First-principles data

Formula  Space group  System  Method  Remark  Result
amorphous 3:1:1 indium-gallium-zinc oxide  -  Zn atom (bonded to 4 O; 3.64 Å from the defect) at an O vacancy with one H 2.8 Å away (charge -1; as H on metal; the missing O was bonded to 3 In; the metals nearest to the vacant site are In at 1.6 Å, In at 1.8 Å, In at 2.3 Å, In at 3.2 Å and Ga at 3.6 Å)  r2SCAN  such values missed their lab check; a learned potential made the glass; it may ionize in a larger cell; metals trap two of the electrons, and in HSE06 such forms are almost never as stable as charge +1  C_Q(⁶⁷Zn) 24.2 MHz; quadrupolar asymmetry parameter η_Q 0.65
pristine Al(111)  -  Al atom (in AlCl2; bonded to 2 Cl, and to 2 Al of the surface) of the adsorbed product of the step AlCl3 → AlCl2* + Cl*, coverage 0.91 per nm²  r2SCAN ΔSCF on r2SCAN+rVV10 geometries  its lab check passed, but had no case like this; the product may have lower forms  Al 2p3/2 binding energy (referenced to the Fermi level, calibrated to one measured line) 73.42 eV; Al 2p3/2 CLS relative to the substrate component 0.77 eV; initial-state contribution to the Al 2p3/2 core-level shift relative to the substrate peak 0.62 eV; final-state contribution to the Al 2p3/2 core-level shift relative to the substrate peak 0.15 eV
adsorbed CH3CHO → adsorbed CH3CO + adsorbed H on η2-CuAl(001) with Al/Cu termination, lattice axes labelled so that b < c < a  -  -  optB88-vdW//rev-vdW-DF2  the same calculation in rev-vdW-DF2 missed its lab check  forward barrier E_a,fwd, referenced to the adsorbed reactant 0.67 eV; transition-state energy referenced to the vapor-phase reactant -1.43 eV
gas-phase protolysis NiCp2 + CH3SH → Ni(CH3S)Cp + CpH  -  -  transition-state theory with Eckart tunneling on PW6B95-D3(BJ)//ωB97X-D3(BJ)  the same calculation in ωB97M-V missed its lab check on rates  log₁₀[k_∞(100 °C)/(cm³ molec⁻¹ s⁻¹)] -24.1; log₁₀[k_∞(200 °C)/(cm³ molec⁻¹ s⁻¹)] -21.9; log₁₀[k_∞(300 °C)/(cm³ molec⁻¹ s⁻¹)] -20.4; log₁₀[k_∞(400 °C)/(cm³ molec⁻¹ s⁻¹)] -19.4
CH2OH* dissociation to CHOH* and H* on Mo/Si-terminated t-MoSi2(110)  -  -  RPBE//rev-vdW-DF2  -  forward barrier E_a,fwd, referenced to the adsorbed reactant 0.73 eV
ordered Ga0.5Al0.5Sb  P-4m2, no. 115  potassium incorporated on the aluminum sublattice, an ordered alloy  r2SCAN+rVV10  -  nearest-neighbor K-Sb distance (charge state -1) 3.00 Å; K off-site displacement, q = -1 1.18 Å; nearest-neighbor K-Sb distance (charge state -2) 3.05 Å; K off-site displacement, q = -2 1.23 Å
cleavage of the Zr-N bond by aqueous F⁻ in the Zr(OH)3-NH2 cluster model of an oxidized Zr nitride surface  -  3 further explicit waters, etchant at 1 mol/L, a path on which the metal first binds the new group  ωB97M-V/SMD//B3LYP-D4  this method missed its lab check; the metal has fewer neighbors than in many solids, so may react far more easily than its film; the metal may hold too few waters; ωB97M-V's barriers on metals are below measured ones  ΔG‡ at 25 °C (maximum rise in G from the reactants or any prior minimum) 38.4 kJ/mol; log10 of the pseudo-first-order Eyring rate constant per bond in s⁻¹ at 25 °C and 1 mol/L etchant 6.1
Ni  Fm-3m, no. 225  Br_i diffusion, ferromagnetic  r2SCAN + harmonic transition-state theory on rescaled RPBE geometries and vibrations  not checked against measurements; the small cell strains the interstitial, raising its energy; the small cell strains the saddle, raising its energy; this functional tends to overestimate metals' moments; most of the impurity would be trapped at vacancies, so a measured diffusivity would be lower  common logarithm of the diffusion constant in m² s⁻¹ at 100 °C -13.5; common logarithm of the diffusion constant in m² s⁻¹ at 400 °C -10.8; common logarithm of the diffusion constant in m² s⁻¹ at 800 °C -9.5; effective activation energy of diffusivity, −k_B d(ln D)/d(1/T), at 400 °C 0.45 eV; log₁₀ of the diffusivity prefactor in m²/s at 400 °C -7.4
OH* → H* + O* on Ir(100)  -  -  harmonic transition-state theory on r2SCAN+rVV10//rev-vdW-DF2  the same calculation in rev-vdW-DF2 missed its lab check on barriers  lg(k_fwd/s⁻¹) at 200 °C 5.1; lg(k_fwd/s⁻¹) at 300 °C 6.5; lg(k_fwd/s⁻¹) at 400 °C 7.5; log10 of the backward rate constant in site⁻¹ s⁻¹ at 300 °C and unit coverages 5.5
interstitial oxygen near the interface between amorphous Al2O3 and monolayer MoS2  -  0.2 Å into the monolayer MoS2 from interface 1, bonded to 1 S at charge 0, bonded to 1 Al + 1 S at charge -2  HSE06+D3(BJ)  one site in one model  total spin moment in charge state -1 1 μ_B; nearest-neighbor distance of the O atom, to S, charge state -1 1.506 Å; IAO partial charge on O (charge state -1) -0.81 e; Hirshfeld spin population of the most spin-polarized atom, Mo, charge state -1 0.39 μ_B
amorphous In-Ga oxide (In:Ga = 2:1)  -  Ga atom (bonded to 5 O; 2.99 Å from the defect) at interstitial H (charge +1; as a hydroxyl; nearest metals In at 2.6 Å, In at 2.6 Å, In at 2.8 Å, Ga at 2.8 Å and Ga at 3.0 Å)  LAK on r2SCAN geometries  such values missed their lab check; a learned potential made the glass  ⁷¹Ga NMR quadrupolar coupling parameter C_Q 19.7 MHz
monoclinic HfO2  -  carbon incorporated on the oxygen sublattice neighboring scandium incorporated on the hafnium sublattice, charge +3, on the O site with 3 Hf at 2.04 to 2.14 Å  r2SCAN  -  net Bader charge of one oxygen atom located 3.9 Å from the centre of the defect -1.30 e; net Bader charge of one oxygen atom located 4.0 Å from the centre of the defect -1.34 e; net Bader charge of one hafnium atom located 4.1 Å from the centre of the defect 2.65 e
pristine Rh(111)  -  ordered monolayer of the phosphonic acid C18H39O3P (R-PO(OH)2 → RPO3* + H2, R = octadecyl), 4.6 molecules per nm², 2 per cell  rev-vdW-DF2  not checked against measurements  per-molecule reaction energy ΔE_r (from the uncoated surface and gaseous reactant, ΔE_r < 0 favorable) -2.22 eV; reaction energy per unit area relative to the uncoated surface and gas-phase molecules (negative = favorable) -10.2 eV/nm²; bare-surface work function Φ_0 5.46 eV
hydrogen-covered InN(000-1)  -  reaction H(g) + H* → H2(g) (abstraction by a radical) at a surface N atom, H on three top atoms in four, 1.30 nm² cell  r2SCAN+rVV10  -  R(H-H) in the transition-state geometry, new bond 0.86 Å; transition-state interatomic distance of the N–H bond broken in the reaction 1.37 Å; lower bound on the imaginary frequency of the transition state 909 cm⁻¹
amorphous 2:3:1 indium-gallium-zinc oxide  -  Ga atom (bonded to 4 O; 2.26 Å from the defect) at interstitial H (charge -1; as H on metal; nearest metals Ga at 1.6 Å, Ga at 2.3 Å, Ga at 2.5 Å, Ga at 2.7 Å and Ga at 3.0 Å)  LAK on r2SCAN geometries  such values missed their lab check; a learned potential made the glass; usually not the lowest form at this charge; the sign means little, as η is near 1  ⁷¹Ga NMR quadrupolar coupling parameter C_Q -10.0 MHz
the gas-phase oxidative addition Ru(CO)3 + GeH4 → RuH(GeH3)(CO)3  -  -  ωB97M-V//ωB97X-D3(BJ)  this method missed its lab check on activation energies  ΔH_TS (298 K, singlet, step 2 of 2, vs. separated reactants) -126.0 kJ/mol